InSb (F-43m) with C on 3.12% of the In sites (4.5×10²⁰ cm⁻³), periodic array of neutral dopants, at the undoped r2SCAN+rVV10 lattice, no spin-orbit coupling by r2SCAN meta-GGA (remark: not checked against measurements; its carriers are neither clearly free nor bound; the conduction band edge is ill-defined) => conduction band edge shift ΔEc on doping (lowest split level) -0.591 eV, spectral weight carried by the lowest level arising from the conduction-band-edge splitting 51 %, doping-induced shift of the second-lowest level of the split conduction band edge 0.380 eV, spectral weight (split conduction band edge, 2nd-lowest level) 40 %
the reaction CHCHCHC* → CCHCHC* + H* on Al/Ru-terminated RuAl(110) by r2SCAN+rVV10//rev-vdW-DF2 (remark: the same calculation in rev-vdW-DF2 missed its lab check; the slab's lower magnetic state isn't used) => activation energy from the adsorbed reactant 0.25 eV
baddeleyite-type HfO2, N_i-Zr_Hf complex, charge 0, spin 1/2, about C1 symmetry, nucleus: O with 3 Hf at 2.15 to 2.24 Å and 1 Zr at 2.27 Å, 2.76 Å from the atom with the most spin by HSE06 hybrid DFT (remark: this charge is never the stable one) => principal component of A(¹⁷O) with the smallest absolute value -9.42 MHz, ¹⁷O principal hyperfine coupling constant (middle by magnitude) -9.47 MHz, ¹⁷O A-tensor eigenvalue of largest magnitude -24.3 MHz, A_iso^core(¹⁷O) 3.79 MHz
α-Ga2O3 (R-3c) with Cl on 4.17% of the O sites (2.6×10²¹ cm⁻³), periodic array of neutral dopants, at the undoped r2SCAN lattice by r2SCAN meta-GGA (remark: the same calculation in HSE06 missed its lab check) => [m_opt(SOC) − m_opt(no SOC)]/m_opt(no SOC) for the rigid-band pristine host with the same number of electrons 0.0 %
gas-phase reaction NiCl2 + H2O2 → Ni(OOH)Cl + HCl by collision-limit rate theory on PW6B95-D3(BJ)//ωB97X-D3(BJ) (remark: the same calculation in ωB97M-V missed its lab check on rates; no saddle was found, and the real rate may be far lower) => upper bound on log10 k_HPL at 100 °C (k in cm³/molecule/s) -14.8, upper bound on log10 k_HPL at 200 °C (k in cm³/molecule/s) -13.6, upper bound on log10 k_HPL at 300 °C (k in cm³/molecule/s) -12.7, upper bound on log10 k_HPL at 400 °C (k in cm³/molecule/s) -12.1
bare (010) surface of β-Ga2O3, reaction GaCl3(PEt3)* + PEt3(g) → GaCl3(PEt3)2* at a top Ga atom (originally bonded to 3 O), 1.37 nm² supercell by rev-vdW-DF2//r2SCAN+rVV10 (remark: not checked against measurements; a state may be metastable; crowded by its periodic images; the surface is metastable, as it has a lower form) => ligand uptake energy (negative = exothermic) -0.36 eV
intermediate in the aqueous cleavage of the Si-Si bond of Si(SiH3)F2-SiH3 (a cluster model of silicon) by HF2⁻, no further explicit waters, etchant at 1 mol/L, associative path; at this point: adduct by ωB97M-V/SMD//B3LYP-D4 => Wiberg bond order between the central Si and the leaving Si 0.92, central Si atomic charge (IAO) 1.21 e, IAO partial charge of the leaving silicon atom 0.32 e
the reaction Mo(N(CH3)2)4* + H* → Mo(N(CH3)2)3* + HN(CH3)2* on Mo/Si-terminated tetragonal MoSi2(110) by optB88-vdW//rev-vdW-DF2 (remark: this method puts whole depositions too far uphill) => energy of reaction with all species adsorbed separately -0.92 eV
substitutional Zn on the Ru site in amorphous Ru72B28, average over sites by PBEsol on r2SCAN geometries (remark: not checked against measurements; a learned potential made the glass) => substitutional defect formation energy (bulk Zn and bulk Ru reservoirs) 0.01 eV
α-quartz SiO2 in P3221, P_Si-Mg_Si complex, total magnetization (μB): 1 for q = -2, 0 for q = -3 by r2SCAN meta-GGA (remark: one charge is never the lowest (negative U); the pair isn't bound at some charges; an unsure charge correction; one vibration describes it poorly; such values missed their lab check) => Huang–Rhys factor in charge state -2, starting from the geometry of charge state -3 56, effective mode energy in charge state -2, one-dimensional -2/-3 configuration coordinate 45 meV, Huang–Rhys factor in charge state -3, starting from the geometry of charge state -2 42, effective mode energy in charge state -3, one-dimensional -2/-3 configuration coordinate 58 meV, photoluminescence linewidth at 0 K for recombination of a valence-band hole with the defect in charge state -3 0.53 eV
the gas-phase dissociative ionization e⁻ + Pt(OH)(dmap) → Pt(dmap) + OH⁺ + 2 e⁻, dmap: 1-dimethylamino-2-propoxo by r2SCAN-D4//ωB97X-D3(BJ) (remark: not checked against measurements) => 0 K thermochemical threshold energy 17.15 eV
single adatom of Mo on Co(0001) with one quarter of its top-layer sites taken by Ag by transition-state theory on r2SCAN+rVV10 with RPBE's prefactor (remark: not checked against measurements; functionals disagree on its spin; the added element's arrangement is assumed; the prefactor is assumed, and may be tenfold off) => per-path rate constant for adatom exchange with a surface atom at 25 °C 4.6e-07 s⁻¹, per-path rate constant for adatom exchange with a surface atom at 100 °C 0.0032 s⁻¹, per-path rate constant for adatom exchange with a surface atom at 250 °C 79 s⁻¹, per-path rate constant for adatom exchange with a surface atom at 400 °C 22000 s⁻¹